Calculated properties

| Compound | Symmetry | Case | Functional | Remark | Result |
|---|---|---|---|---|---|
| Au$_2$CuNi$_3$Sn$_2$ | #6 | under uniaxial strain of +2.4% in the [100] direction, other dimensions fixed | DFT (r2SCAN) | - | N(E) within ~0.2 eV of E$_F$ 0.544 states/eV per atom; strain energy 4.689 meV/atom; uniaxial stress (tension positive) 3.900 GPa |
| PdCo2Sn4 | R-3m | - | DFT-PBEsol | - | N(E) within ~0.2 eV of E$_F$ 0.590 states/eV per atom |
| Hf$_2$Mo | #12 | - | rMS-RPBEl | - | N(E) within ~0.2 eV of E$_F$ 0.874 states/eV per atom |
| Cu$_4$Sc$_3$ | #139 | (001) biaxial strain, ε = +1.6% | hybrid DFT (HSE06) | - | N(E) within ~0.2 eV of E$_F$ 0.380 states/eV per atom; spin polarization near the Fermi level 16.65 %; highest spin magnetic moment among all atomic sites 0.314 μB; strain energy 3.350 meV/atom; mean in-plane stress σ$_∥$ (positive = tensile) 1.906 GPa |
| Ni3B2 | Immm | +2% uniaxial strain along [001] | WC | - | N(E) within ~0.2 eV of E$_F$ 0.368 states/eV per atom |
| Ge$_3$Mn$_2$PtSc$_3$ | #38 | magnetic ordering: ferromagnetic | DFT (r2SCAN) | - | N(E) within ~0.2 eV of E$_F$ 0.471 states/eV per atom; spin polarization near the Fermi level 4.33 %; highest spin magnetic moment among all atomic sites 3.722 μB |
| Ca6Bi2O | Fm-3m | - | hybrid DFT (HSE06) | - | N(E) within ~0.2 eV of E$_F$ 0.603 states/eV per atom |
| VRh3 | Pm-3m | +0.8% biaxial strain in the (001) plane | DFT-PBEsol | doubtful: the average over energy may be far from the value at the Fermi level itself, and can even change the other way | N(E) within ~0.2 eV of E$_F$ 0.599 states/eV per atom |
| AlNi$_3$Si$_2$ | #123 | P = 2.5 GPa | DFT (LDA) | - | N(E) within ~0.2 eV of E$_F$ 0.258 states/eV per atom |
| Ag$_5$Lu$_4$Zr | #123 | shear strain of +1.8% between the [001] and [110] directions | hybrid DFT (HSE06) | - | N(E) within ~0.2 eV of E$_F$ 0.608 states/eV per atom; strain energy 1.003 meV/atom; τ 0.774 GPa |
| AlPbTe$_3$ | #162 | - | r²SCAN+rVV10 | - | N(E) within ~0.2 eV of E$_F$ 0.599 states/eV per atom |
| Cd2SnS2Te | P-3m1 | on the lattice of Pb2SnS2Te | DFT (LDA) | - | N(E) within ~0.2 eV of E$_F$ 0.169 states/eV per atom |
| Ca$_3$MgN$_2$Sb$_2$Zn$_2$ | #6 | in the unit cell of Ca$_3$MgZn$_2$N$_2$As$_2$ | hybrid DFT (HSE06) | - | N(E) within ~0.2 eV of E$_F$ 0.026 states/eV per atom |
| alpha-elemental tin | - | - | AM05 | - | N(E) within ~0.2 eV of E$_F$ 0.068 states/eV per atom |
| Cr$_2$Ta$_3$ | #139 | - | WC | - | N(E) within ~0.2 eV of E$_F$ 1.155 states/eV per atom |
| CNTi$_2$ | #12 | - | DFT-PBEsol | - | N(E) within ~0.2 eV of E$_F$ 0.316 states/eV per atom |
| GaIr$_2$Ti | #139 | under uniaxial strain of -3% in the [001] direction, other dimensions fixed | DFT-PBEsol | - | N(E) within ~0.2 eV of E$_F$ 0.243 states/eV per atom; average band velocity magnitude at E$_F$ 7.170 10⁵ m/s; strain energy 15.55 meV/atom; uniaxial stress (tension positive) -12.23 GPa |
| InN$_2$STi$_4$ | #187 | (11$\bar{2}$0) biaxial strain, ε = +1.2% | DFT-PBEsol | - | N(E) within ~0.2 eV of E$_F$ 0.521 states/eV per atom; strain energy 4.014 meV/atom; mean in-plane stress σ$_∥$ (positive = tensile) 4.030 GPa |
| BaMn2Al2 | I4/mmm | on the lattice of BaMn2Sn2 | DFT-PBEsol | - | N(E) within ~0.2 eV of E$_F$ 1.423 states/eV per atom; highest spin magnetic moment among all atomic sites 3.735 μB |
| NbO$_6$Pb$_2$Ta | #123 | P = 4 GPa | DFT (r2SCAN) | - | N(E) within ~0.2 eV of E$_F$ 0.407 states/eV per atom |
| Bi$_2$CuLu | #129 | in the unit cell of LuCuSb$_2$ | DFT-PBEsol | - | N(E) within ~0.2 eV of E$_F$ 0.262 states/eV per atom |
| C$_2$TiV$_2$ | #71 | - | LAK | - | N(E) within ~0.2 eV of E$_F$ 0.377 states/eV per atom |
| MnSb$_2$Sc$_3$Zr$_3$ | #189 | P = 1 GPa | vdW-DF2 | - | N(E) within ~0.2 eV of E$_F$ 1.317 states/eV per atom |
| rock salt scandium monoselenide | - | (111) biaxial strain, ε = -4.5% | hybrid DFT (HSE06) | - | N(E) within ~0.2 eV of E$_F$ 0.391 states/eV per atom; average band velocity magnitude at E$_F$ 8.830 10⁵ m/s; strain energy 28.54 meV/atom; mean in-plane stress σ$_∥$ (positive = tensile) -5.007 GPa |